DFT results

r2SCAN0 run on AgHg2InS4 (Cm, #8) finished: calculated minimum direct band gap = 1.486 eV, 50th-percentile optical transition energy = 6.392 eV
r2SCAN+rVV10 run on lead carbonate (Pmmn, #59), at 2 GPa (remark: doubtful) finished: harmonic average of the effective mass of holes over crystal directions = 2.586 m₀
GAM run on In4NP2As (Pm, #6) finished: ΔH_f = 0.11 eV atom⁻¹
DFT (PBEsol) run on SrCd6ZnAg3 (Amm2, #38), at 6 GPa finished: average volume per atom = 19.8 Å^3/atom
vdW-DF run on orthorhombic yttrium chromite, under uniaxial strain of +1.6% in the [100] direction, other dimensions fixed (remark: not the ground state) finished: magnetic moment = 0.60 Bohr magnetons per atom
r2SCAN+D3(BJ) run on 1T-ZrSe2 (P-3m1), at 0.5 GPa finished: G_H = 26.20 GPa, isotropic Young's modulus in the Voigt–Reuss–Hill (VRH) scheme = 64.07 GPa, C11 = 121.7 GPa, C12 = 25.74 GPa, C13 = 11.38 GPa
vdW-DF2 run on orthorhombic potassium niobate, at 5 GPa finished: calculated E_gap = 1.76 eV
HSE03 run on In5GaAlN7 (R3m, #160), uniaxial strain ε = -1.5% along [0001] finished: calculated minimum direct band gap = 1.591 eV
HSE06 hybrid DFT run on Pd6AuCu2Sn3 (Pmmm, #47), -2.25% biaxial strain parallel to (010) finished: average volume per atom = 15.7 Å^3/atom
HSE06 hybrid DFT run on PdPt2BiTe (P2_1/m, #11) (remark: doubtful: the cells may differ in a second way, such as a distortion that only some of them made, so their differences needn't come from the stated change) finished: density of states N(E) averaged over approximately E_F ± 0.2 eV = 0.361 states/eV per atom
PET-OMAD-S (machine-learned potential) run on WMg6 (Fm-3m) finished: G_H = 31.83 GPa, isotropic Young's modulus in the Voigt–Reuss–Hill (VRH) scheme = 79.95 GPa, C11 = 79.13 GPa, C12 = 42.26 GPa, C44 = 45.89 GPa, VRH Poisson's ratio = 0.256
HSE06+D3 run on ordered Al0.25Ga0.75Te0.75Se0.25 (Cm, #8) finished: a-axis lattice constant = 6.917 Å, length of lattice vector b = 3.993 Å, c-axis length = 17.09 Å, density = 4.910 g cm⁻³, average distance from each atom to its closest neighbor = 2.538 Å, angle between the a and c axes of the conventional cell = 90.00 deg
mTASK run on RuN3O3Br (P6_3mc, #186) (remark: doubtful) finished: harmonic average of the effective mass of holes over crystal directions = 2.799 m₀
HSE06 hybrid DFT run on Nb2PtAl3 (P6_3/mmc, #194) finished: density of states N(E) averaged over approximately E_F ± 0.4 eV = 0.275 states/eV per atom
SevenNet-l3i5 (machine-learned potential) run on Ba6IrO (P-31m) finished: ΔH_f = -0.75 eV atom⁻¹
AFQMC run on AlPTe2Se2 (P1, #1) finished: E_coh = 3.127 eV atom⁻¹
DFT-LDA run on GeSc2S4 (Cccm, #66) finished: harmonic average of the effective mass of holes over crystal directions = 1.128 m₀
DD-r2SCANH run on Ge2ZnO2Cl2 (C2/m, #12) finished: calculated E_gap = 4.05 eV
r2SCAN meta-GGA run on Sr2Au3AlSi4 (P-4m2, #115) finished: density = 7.598 g cm⁻³, average distance from each atom to its closest neighbor = 2.694 Å, a-axis lattice constant = 4.289 Å, c-axis length = 10.76 Å, average distance from the Si site to the atoms in its nearest-neighbour shell = 2.572 Å
rVV10 run on HfSeTe (Immm, #71), at 4.5 GPa finished: average volume per atom = 31.6 Å^3/atom
MACE-MPA-0 (machine-learned potential) run on MoAg (R-3m) finished: lowest Γ-point phonon frequency excluding acoustic modes (imaginary reported as negative) = 72.31 cm-1
DFT (PBEsol) run on Ba3IrO6 (Fm-3m) finished: magnetic moment = 0.27 Bohr magnetons per atom
MACE-MPA-0 (machine-learned potential) run on CoPtNi3Al5 (I4mm) finished: ΔH_f = -0.70 eV atom⁻¹
DFT (PBEsol) run on Rb2AgTlF6 (C2/m) finished: average volume per atom = 18.0 Å^3/atom
DFT (PBEsol) run on Cs2CdS2 (Ibam, #72) finished: average volume per atom = 33.8 Å^3/atom
r2SCAN meta-GGA run on ordered W0.5Mo0.5O3 (R3m, #160) finished: average volume per atom = 14.1 Å^3/atom
DFT (PBEsol) run on Sc6BC (P2/m, #10), +1.6% biaxial strain in (001), no Poisson relaxation finished: density of states N(E) averaged over approximately E_F ± 0.2 eV = 1.226 states/eV per atom, E_strained − E_unstrained = 4.868 meV atom⁻¹, mean in-plane stress σ_∥ (positive = tensile) = 2.645 GPa
r2SCAN meta-GGA run on Ba2IrPdIn4 (Amm2, #38) finished: average volume per atom = 26.8 Å^3/atom
HSE06 hybrid DFT run on Cd3Sn2Se2Te3 (C2/m) finished: density of states N(E) averaged over approximately E_F ± 0.2 eV = 0.040 states/eV per atom
HSE06 hybrid DFT run on ordered Al0.75Ga0.25O (C2, #5) finished: a-axis lattice constant = 4.995 Å, length of lattice vector b = 8.290 Å, c-axis length = 4.998 Å, density = 3.473 g cm⁻³, average distance from each atom to its closest neighbor = 1.891 Å, angle between the a and c axes of the conventional cell = 97.33 deg
BEEF-vdW run on face-centered cubic Rn, face-centered cubic starting structure finished: VRH Poisson's ratio = 0.311
r2SCAN meta-GGA run on LiLu2NbO6 (P2_1/c, #14), +1.6% biaxial strain in (010), no Poisson relaxation finished: electron effective mass = 1.44 m₀